Computed values

Formula  System  Functional  Remark  Result
amorphous mixed oxide of indium, gallium and zinc in the atomic proportions 5:1:6  O atom (bonded to 2 In, 1 Ga and 1 Zn; 3.04 Å from the defect) at interstitial H (charge -1; as a hydroxyl; nearest metals Zn at 2.5 Å, Zn at 2.6 Å, Ga at 2.6 Å, Zn at 2.7 Å and Zn at 3.0 Å)  r2SCAN  not checked against measurements; a learned potential made the glass; it may ionize in a larger cell; metals trap two of the electrons, and in HSE06 such forms are almost never as stable as charge +1; includes a lasting rearrangement of the glass; without the cell's charged background, about 0.2 eV higher per unit of positive charge; with the core hole its sign may differ  initial-state O 1s binding-energy shift (relative to its element's mean in the defect-free film) -0.16 eV; initial-state O 1s binding-energy shift (relative to the same atom without the defect) -0.13 eV
a-GaZnO (Ga:Zn = 1:2)  O atom (bonded to 2 Ga and 1 Zn; 3.54 Å from the defect) at interstitial H (charge -1; as H on metal; nearest metals Zn at 1.7 Å, Zn at 1.7 Å, Zn at 2.6 Å, Ga at 2.7 Å and Zn at 2.7 Å)  r2SCAN  not checked against measurements; a learned potential made the glass; usually not the lowest form at this charge; without the cell's charged background, about 0.2 eV higher per unit of positive charge; with the core hole its sign may differ  initial-state O 1s binding-energy shift (relative to its element's mean in the defect-free film) 0.07 eV; initial-state O 1s binding-energy shift (relative to the same atom without the defect) -0.04 eV
amorphous Ga-Zn oxide (Ga:Zn = 1:5)  O atom (bonded to 1 Ga and 3 Zn; 3.80 Å from the defect) at interstitial H (charge -1; as a hydroxyl; nearest metals Zn at 2.4 Å, Zn at 2.5 Å, Zn at 2.6 Å, Zn at 2.6 Å and Zn at 2.8 Å)  r2SCAN  not checked against measurements; a learned potential made the glass; it may ionize in a larger cell; metals trap two of the electrons, and in HSE06 such forms are almost never as stable as charge +1; includes a lasting rearrangement of the glass; without the cell's charged background, about 0.2 eV higher per unit of positive charge; with the core hole its sign may differ  initial-state O 1s binding-energy shift (relative to its element's mean in the defect-free film) -0.05 eV; initial-state O 1s binding-energy shift (relative to the same atom without the defect) -0.39 eV
a-InZnO (In:Zn = 2:1)  O atom (bonded to 4 In; 3.21 Å from the defect) at an O vacancy holding one H (charge +1; as H on metal; the missing O was bonded to 2 In and 1 Zn; nearest metals Zn at 1.8 Å, In at 2.1 Å, In at 2.6 Å, In at 3.7 Å and Zn at 3.8 Å)  r2SCAN  not checked against measurements; a learned potential made the glass; includes a lasting rearrangement of the glass; without the cell's charged background, about 0.2 eV higher per unit of positive charge; with the core hole its sign may differ  initial-state O 1s binding-energy shift (relative to its element's mean in the defect-free film) -0.06 eV; initial-state O 1s binding-energy shift (relative to the same atom without the defect) 0.20 eV
amorphous mixed oxide of indium, gallium and zinc in the atomic proportions 10:1:1  O atom (neighbours Ga at 1.90 Å (which has 4 O), In at 2.15 Å (5 O), In at 2.17 Å (5 O)), pristine structure from quench run 7  r2SCAN  not checked against measurements; a learned potential made the glass  initial-state O 1s binding-energy shift (relative to its element's mean in the defect-free film) 0.23 eV
amorphous mixed oxide of indium, gallium and zinc in the atomic proportions 2:3:1  O atom (bonded to 1 In and 2 Ga; to 3 Ga without the defect; 2.46 Å from the defect) at interstitial H (charge -1; as a hydroxyl; nearest metals Ga at 2.4 Å, Ga at 2.5 Å, In at 2.6 Å, Ga at 2.7 Å and In at 2.9 Å)  r2SCAN  not checked against measurements; a learned potential made the glass; it may ionize in a larger cell; metals trap two of the electrons, and in HSE06 such forms are almost never as stable as charge +1; without the cell's charged background, about 0.2 eV higher per unit of positive charge; with the core hole its sign may differ  initial-state O 1s binding-energy shift (relative to its element's mean in the defect-free film) -0.27 eV; initial-state O 1s binding-energy shift (relative to the same atom without the defect) 0.12 eV
amorphous mixed oxide of indium, gallium and zinc in the atomic proportions 1:1:2  O atom (bonded to 3 Zn; to 1 In and 3 Zn without the defect; 3.46 Å from the defect) at an O vacancy (charge +2; the missing O was bonded to 1 Ga and 3 Zn; nearest metals Zn at 2.2 Å, Zn at 2.3 Å, Zn at 2.3 Å, Ga at 2.7 Å and Zn at 3.2 Å)  r2SCAN  not checked against measurements; a learned potential made the glass; without the cell's charged background, about 0.2 eV higher per unit of positive charge; with the core hole its sign may differ  initial-state O 1s binding-energy shift (relative to its element's mean in the defect-free film) -0.28 eV; initial-state O 1s binding-energy shift (relative to the same atom without the defect) 0.00 eV
a-InGaO (In:Ga = 3:1)  O atom (neighbours In at 2.14 Å (which has 4 O), In at 2.15 Å (5 O), In at 2.29 Å (5 O), In at 2.37 Å (6 O)), pristine structure from quench run 6  r2SCAN  not checked against measurements; a learned potential made the glass  initial-state O 1s binding-energy shift (relative to its element's mean in the defect-free film) 0.83 eV